DFT results

PBEsol run on Sn₂Pb₂SSe₂Te in #25 (remark: doubtful: the cell and its end members may not have kept one structure) finished: ΔH_mix relative to Pb₄SSe₂Te (Pmm2) and Sn₄SSe₂Te (Pmm2) = 9.751 meV atom⁻¹